Calculated properties

compound & symmetry & theory & ΔE_mix vs. Im3̄m Ta and Im3̄m Au [meV/atom] \\
\hline
Ta₃Au & Fm3̄m & EAM (force field) & 348.2 \\